Within LDA, a sheet of AsP5 [Cm, #8] (1 monolayer) (remark: doubtful: it includes the strain energy of another functional's geometry) is found to have a formation energy of 0.14 eV/atom.
Within HSE06, Y4ScAs5 [I4/m] (remark: doubtful: it includes the strain energy of another functional's geometry) is found to have a formation energy of -1.77 eV/atom.
Within GAM, Ag2Au2AsF [Fdd2, #43] (remark: doubtful: it includes the strain energy of another functional's geometry) is found to have a formation energy of -0.11 eV/atom.
LaPd8In2 [P-1, #2] was studied in r2SCAN, where its formation energy equals -0.56 eV/atom.
AuSn4Sb [C2/c, #15] was studied in r²SCAN-L (remark: doubtful: it includes the strain energy of another functional's geometry), where its formation energy equals 0.08 eV/atom.
Within HSE06, CuInSbS4 [Imma, #74] is found to have a formation energy of -0.38 eV/atom.
Within PBEsol, Co3Ir3Cu2Al6 [Pm, #6] is found to have a formation energy of -0.16 eV/atom.
Within LDA, Hf2Pt2GaBi [I-42d, #122] (remark: doubtful: it includes the strain energy of another functional's geometry) is found to have a formation energy of -0.83 eV/atom.
Within MS1, La3LuAl4O12 [Im-3m] (remark: doubtful: it includes the strain energy of another functional's geometry) is found to have a formation energy of -3.40 eV/atom.
Ti12AlCd3P2 [P-6, #174] was studied in r2SCAN, where its formation energy equals -0.39 eV/atom.
CaNi3Sb2 [C2/m, #12] was studied in r2SCAN, where its formation energy equals -0.39 eV/atom.
Co2Ge3 [C2/c] was studied in r²SCAN+rVV10, where its formation energy equals -0.02 eV/atom.